Computed values

Within HSE06, Ca2In3GaTe8 in No. 6 (+3.6% biaxial (010) strain at constant perpendicular cell length) is found to have a mean distance to the nearest neighbour of 2.846 Å, a shortest distance from Ca to its first shell of neighbours of 3.368 Å and a longest distance from Ca to its first shell of neighbours of 3.886 Å.
KRhTe2 in R-3m was studied in PBEsol+DMFT, where its largest lasting moment of a d shell in the paramagnet equals 0.012 μB and its largest instantaneous moment of a d shell equals 1.129 μB.
Within r2SCAN+rVV10, Ag2WS4 in No. 121 (lattice parameters set to Ag2WSe4 values) is found to have a theoretical band gap of 1.45 eV.
Within PBEsol, Li2PbGeTe2SSe in Cm is found to have a longitudinal speed of sound in a polycrystal of 2.589 km/s, a transverse speed of sound in a polycrystal of 1.500 km/s and an elastic Debye temperature of 170.3 K.
Within r²SCAN, InGa2BP4 in No. 8 is found to have a formation energy of -0.27 eV per atom.
CdGaSbS in No. 160 was studied in optPBE-vdW, where its volume equals 28.4 Å³ per atom.
Within PBEsol, Ca2NiPdIn4 in No. 38 is found to have an elastic Debye temperature of 262.1 K.
In6AsP3Sb2 in P1 was studied in r²SCAN (remark: without LO-TO splitting), where its highest zone-center phonon frequency equals 314 cm⁻¹.